DFT results

When baddeleyite-type (P21/c) Hf₀.₅Zr₀.₅O₂ with 12.5% Nb substitution and 3.12% charge-compensating vacancies, both as a share of cation sites (0 GPa, Zr₁₄Hf₁₃Nb₄O₆₄ quasirandom supercell, single configuration) is calculated with HSE06, the one third of the trace of the static dielectric tensor at fixed strain is 19.6, the lowest eigenvalue of the clamped static dielectric tensor is 16.4, the ε2^S (static, ε1^S ≤ ε2^S ≤ ε3^S, principal values) is 20.2 and the highest principal static relative permittivity at constant strain is 22.2.
We ran DLPNO-CCSD(T)/CBS//B3LYP-D4 plus ωB97M-V/SMD solvation on the formation of SiH₂(OH)₂ and SiH₃(PH₂) from H₂O and SiH₂(OH)(SiH₂PH₂) in aqueous solution (1 M in pure H2O, no dissociation, no explicit solvent waters) (remark: checked against only a few measurements) and found that its reaction free energy at 25 °C is -110.3 kJ/mol.
When a C atom (in C2H6N; bonded to 3 H and N; 1.7 Å above the adsorbate-free surface's top heavy atom) of reacted Sn(NMe2)4 (split into C6H18N3Sn (on Si) and C2H6N (on Si)) on bare Si(100), with buckled dimers (p(2×2)) (coverage 0.85 per nm²) is calculated with r2SCAN ΔSCF on r2SCAN+rVV10 geometries (remark: not checked against measurements; other products may be lower), the C 1s core-level shift (CLS) referenced to C with 3 H and one N as bonded neighbors in the isolated Sn(NMe2)4 molecule is -0.39 eV, the initial-state term of the carbon 1s core-level shift (CLS), taking carbon bonded to 3 H and N in an isolated Sn[N(CH₃)₂]₄ molecule as zero is 1.22 eV and the final-state (screening) part of the C 1s shift (relative to C bonded to 3 H and N in gaseous Sn(NMe2)4) is -1.61 eV.
We ran transition-state theory on rev-vdW-DF2//r2SCAN+rVV10 on the etch step (*O)3Si(OH) + SF4(g) → (*O)3SiF + SF3(OH)(g) (SF4 replacing OH) on a-SiO₂, surface OH number density = 4.1 per nm² (at one SiO₄ unit with initial-state Si–O distances of 1.59, 1.61, 1.64 and 1.65 Å, lateral cell area 1.45 nm²) (remark: r2SCAN+rVV10 missed its lab check on barriers; one patch of a glass that a learned potential made; one site of one small amorphous model; the surface is metastable, as it has a lower form) and found that its log10 of the rate of passing over the activation barrier in s⁻¹ per available site, gas reactant at 1 Torr, 25 °C is -11.2, its log10 of the rate of passing over the activation barrier in s⁻¹ per available site, gas reactant at 1 Torr, 250 °C is -6.1, its log10 of the rate of passing over the activation barrier in s⁻¹ per available site, gas reactant at 1 Torr, 600 °C is -3.2, its lg(k/s⁻¹) at 25 °C, reactant already adsorbed is -6.8, its lg(k/s⁻¹) at 250 °C, reactant already adsorbed is 1.2 and its lg(k/s⁻¹) at 600 °C, reactant already adsorbed is 5.5.
We ran PBEsol + Kubo-Greenwood on randomly placed Al atoms on Ta sites in ditantalum nitride (Ta₂N) (No. 164) (9% of Ta sites, equivalent to 6.1 per 100 total lattice sites, no thermal vibrations, isotropic average) (remark: not checked against measurements) and found that its residual electrical resistivity is 49.6 μΩ·cm and its residual electrical resistivity normalized by defect concentration is 8.2 μΩ cm per % of sites.
When gaseous SnH(OMe)3 (name: hydridotrimethoxotin) is calculated with r2SCAN-D4//ωB97X-D3(BJ) (remark: not checked against measurements), the vertical IE is 9.10 eV, the adiabatic ionization energy (AIE) is 8.90 eV, the adiabatic electron affinity EA_ad is 0.90 eV and the VDE of the anion is 2.26 eV.
When HCl-mediated Ge–O bond scission in the GeO₂ model cluster Ge(OH)₃-OGe(OH)₃ in water (extra explicit H2O: 3, etchant: 1 mol/L, preassociated, mechanism: associative) is calculated with LC-ωPBE-D3(BJ)/SMD//B3LYP-D4 (remark: this method missed its lab check), the relative Gibbs energy of the pre-reactive complex (25 °C, separated reactants as zero) is 7.6 kJ/mol, the free-energy difference at 25 °C (first intermediate, an adduct, minus separated reactants) is 27.2 kJ/mol, the ΔG(IM2) relative to isolated reactants (adduct, T = 25 °C) is 20.0 kJ/mol, the relative Gibbs energy of TS3 (Ge-O scission, 25 °C, separated reactants = 0) is 28.5 kJ/mol and the ΔGPC relative to isolated reactants (T = 25 °C) is 10.6 kJ/mol.
We ran RPBE on r2SCAN geometries on Si diffusion via vacancies in titanium trialuminide (TiAl₃) (No. 139) (replacing aluminum, with an aluminum-site vacancy as its partner) (remark: the same calculation in r2SCAN missed its lab check; an upper bound) and found that its diffusion activation energy at constant vacancy concentration is 0.86 eV.
When the aqueous cleavage of the Si-Si bond of Si(OSiH3)2(SiH3)-SiH3 (a cluster model of silicon under its native oxide) by HF (3 further explicit waters, etchant at 1 mol/L, associative path) is calculated with ωB97M-V/SMD//B3LYP-D4 (remark: this method missed its lab check), the relative Gibbs energy of the pre-reactive complex (25 °C, separated reactants as zero) is 36.4 kJ/mol, the ΔG‡(TS1) relative to separated reactants (Si–F formation + 2 H transfers, 25 °C) is 50.4 kJ/mol, the ΔG(INT) vs. separated reactants (adduct, 25 °C) is 47.0 kJ/mol, the ΔG(TS2) vs. separated reactants (Si–Si cleavage, 2 H transfers, 25 °C) is 76.1 kJ/mol and the ΔGPC relative to isolated reactants (T = 25 °C) is -107.9 kJ/mol.
When the gas-phase reaction SiPh(OMe)3 + HF → SiF(OMe)3 + C6H6 is calculated with r2SCAN-D4//PBE0-D3(BJ) (remark: not checked against measurements), the heat of reaction at 298 K (ΔH, negative if exothermic) is -147.8 kJ/mol.
When Zr(NEt2)4 adsorbed on hydroxylated α-Al2O3(0001), with 15.3 bridging OH per nm² (coverage 0.73 per nm², intact) is calculated with r2SCAN+rVV10, the net Bader charge of the adsorbate is 0.01 e and the shift in the local vacuum level above the surface upon adsorption is 0.01 eV.
When the reaction Ta(N(CH3)2)5(g) + 3 AlH3(N(CH3)3)(g) → Al3Ta(s) + 3 N(CH3)3(g) + 5 CH3NCH2(g) + 7 H2(g) is calculated with RPBE//rev-vdW-DF2 (remark: this method missed its lab check, putting depositions too far uphill), the ZPE-uncorrected reaction energy (electronic energies only) is 3.30 eV, the Gibbs free energy change at 200 °C for gaseous reactants and products each at 1 bar is -4.97 eV, the Gibbs free energy change at 300 °C for gaseous reactants and products each at 1 bar is -6.47 eV and the Gibbs free energy change at 400 °C for gaseous reactants and products each at 1 bar is -7.99 eV.
We ran RPBE-D3//r2SCAN+rVV10 on AlMe3 adsorbed on Ge(100)-(2×1), with one SH and one H on each dimer, and every SH on the same side of the row (coverage 0.78 per nm², reacted: split into AlC2H7S (with SH from the surface, unbound) and CH3 (on Ge), 1 Al-C bond opened) (remark: not checked against measurements; counts from the monomer, though the vapour can be largely dimers; other products may be lower) and found that its energy change on reactive adsorption of the gas-phase molecule (negative if exothermic) is -0.86 eV.
When the reaction cyclo[C(C(CH2)2)CCHC(CH3)CHCH]* → cyclo[C(C(CH)(CH2))CCHC(CH3)CHCH]* + H* on Ru(10-15) is calculated with r2SCAN+rVV10//rev-vdW-DF2 (remark: the same calculation in rev-vdW-DF2 missed its lab check), the intrinsic activation energy of the surface step, from the adsorbed reactant is 0.50 eV.
We ran PBE0-D3(BJ)//ωB97X-D3(BJ) on the gas-phase dissociative ionization e⁻ + TiCl(OMe)3 → Ti(OMe)3 + Cl⁺ + 2 e⁻ (remark: not checked against measurements) and found that its minimum energy thermochemically required for the reaction at 0 K is 17.23 eV.
When a-In-Zn-O (In:Zn = 5:1) containing an H_i defect (charge +1 (hydroxyl), O–In bond lengths 2.15, 2.23 and 2.44 Å, H to next O 1.95 Å) is calculated with r2SCAN (remark: a learned potential made the glass; this method's wavenumbers just missed their lab check), the O-H stretching frequency in the harmonic approximation is 3391 1/cm, the r(O–H) is 0.983 angstrom and the Bader charge of H is 0.60 e.
We ran r2SCAN on Si substituting for Y in cubic yttrium(III) oxide (charge -1, C1 symmetry, local vibrational mode: the 2nd highest of 3, mainly a stretch of O-Si) and found that its fractional contribution to the mode's kinetic energy from the larger contributor of 2 oxygen atoms 1.70 Å from the defect's silicon is 0.46, its fraction of the mode's kinetic energy localized on the defect's Si atom is 0.37, its proportion of the vibrational mode's kinetic energy carried by an O neighbour 1.70 Å away from the Si of the defect (lesser share of 2 such neighbours) is 0.10 and its vibration angle of the defect's Si atom from a ⟨110⟩ direction is 11 degrees.
When an O atom (bonded to 2 In and 1 Zn; to 2 In and 2 Zn without the defect; 2.91 Å from the defect) at an O vacancy (charge 0; the missing O was bonded to 2 In and 1 Ga; nearest metals Ga at 1.5 Å, In at 1.8 Å, Zn at 3.2 Å, In at 3.3 Å and Zn at 3.4 Å) in In-Ga-Zn oxide (amorphous, 5:1:6 metal atomic ratio) is calculated with LAK on r2SCAN geometries (remark: such values missed their lab check; a learned potential made the glass; includes a lasting rearrangement of the glass), the ¹⁷O C_Q is 3.62 MHz.
We ran r2SCAN on an O atom (bonded to 3 Ga; 3.15 Å from the defect) at interstitial H (charge -1; as a hydroxyl; nearest metals Ga at 2.5 Å, Ga at 2.5 Å, Ga at 2.8 Å, Ga at 3.0 Å and Ga at 3.0 Å) in am-Ga₂O₃ (remark: not checked against measurements; a learned potential made the glass; metals trap two of the electrons, and in HSE06 such forms are almost never as stable as charge +1; includes a lasting rearrangement of the glass; without the cell's charged background, about 0.2 eV higher per unit of positive charge; with the core hole its sign may differ) and found that its initial-state oxygen 1s core-electron binding energy minus its mean value in the film without defects is 0.60 eV and its initial-state contribution to the O 1s binding energy shift, referenced to the same atom with no defect present is 0.34 eV.
When single H adatom on a freestanding 1T-PtS₂ monolayer is calculated with rev-vdW-DF2 (remark: such values missed their lab check), the (0/+) level relative to the valence band maximum is 0.83 eV, the donor ionization energy (0/+) is 0.93 eV, the position of the +1/0 defect transition level relative to E_vac is -5.73 eV, the acceptor ionization energy (-/0) is 1.55 eV, the (-/0) level's depth below the conduction band minimum is 0.21 eV and the position of the 0/-1 defect transition level relative to E_vac is -5.01 eV.
When an H that isn't a hydroxyl's at an O vacancy holding one H (charge 0; with one electron trapped on metals) in In-Ga-Zn oxide (amorphous, 4:1:1 metal atomic ratio) is calculated with HSE06 on r2SCAN geometries (remark: not checked against measurements; a learned potential made the glass; such forms are almost never the stable ones; most sites may ionize in a larger cell; some sites aren't minima in HSE06; some sites ionize in HSE06), the ¹H hyperfine Fermi contact term (7-site average) is 30 MHz, the lowest of 7 site values of the isotropic ¹H hyperfine parameter is 6 MHz, the max. a_iso(¹H) over 7 sites is 85 MHz and the SD (1σ) of ¹H a_iso over 7 sites is 28 MHz.
When the gas-phase reaction GaH2(vinyl) → GaH2 + vinyl is calculated with a collision-limit estimate on CCSD(T)//PBE0-D3(BJ) (remark: not checked against measurements), the upper-limit estimate of log10(k∞ / s⁻¹) at T = 200 °C is -21.2, the upper-limit estimate of log10(k∞ / s⁻¹) at T = 300 °C is -14.3 and the upper-limit estimate of log10(k∞ / s⁻¹) at T = 400 °C is -9.5.
When an additional lithium atom in the amorphous InGaZnO₄ matrix (EF at midgap) is calculated with HSE06 on r2SCAN geometries (remark: not checked against measurements; a learned potential made the glass), the thermodynamically stable charge state is 1 e.
We ran B3LYP-D4/C-PCM on the intermediate in the aqueous cleavage of the Si-O bond of Si(OSiH3)2(CH3)-OSiH3 (a cluster model of a low-k organosilicate) by water (helped by H3PO4) (3 further explicit waters, etchant at 1 mol/L, associative path; at this point: adduct) and found that its internuclear distance of the scissile Si–O bond to the leaving group is 1.983 angstrom.